Within HSE, the Al–vacancy pair (V_Si–Al_Si) in silicon (charge -2, spin 1/2, about C2h symmetry, nucleus: Si with 4 Si at 2.36 to 2.39 Å, 4.02 Å from the atom with the most spin, mean of 4 alike) (remark: the isotropic part lacks core polarization) is found to have a ²⁹Si HFC Axx (principal value of smallest magnitude) of -4.61 MHz, an intermediate-magnitude principal value of the ²⁹Si hyperfine tensor of -4.73 MHz and a largest-magnitude principal value of the ²⁹Si hyperfine tensor of -8.71 MHz. A vacancy–F defect pair (V_Si–F_C) in 4H-silicon carbide (4H polytype, charge +1, spin 1, on the hexagonal site of Si and the quasi-cubic site of C, about Cs symmetry, nucleus: Si with 4 C at 1.82 to 1.90 Å, 1.82 Å from the atom with the most spin) was studied in HSE (remark: the isotropic part lacks core polarization), where its ²⁹Si HFC Axx (principal value of smallest magnitude) equals 10.7 MHz, its intermediate-magnitude principal value of the ²⁹Si hyperfine tensor equals 12.1 MHz and its largest-magnitude principal value of the ²⁹Si hyperfine tensor equals 13.1 MHz.